DFT results

Q: What does r2SCAN give for Mg2MoRh3 (space group P4/mmm)?
A: The formation energy per atom is -0.35 eV/atom.

Task: estimate the r²SCAN+U result for BiMnVO₅ (space group P-1).
Answer: formation energy per atom -2.04 eV/atom